Calculated properties

When NaLiClBr [R3m] (-2.25% uniaxial strain along [0001], other dimensions held) is calculated with MS2 (remark: doubtful), the hole conductivity effective mass (directional harmonic mean) is 1.109 mₑ.

We ran PBEsol on vacancy-ordered double perovskite Cs2SnCl6 (lattice fixed to that of Tl2SnCl6) (remark: doubtful) and found that its hole conductivity effective mass (directional harmonic mean) is 1.204 mₑ.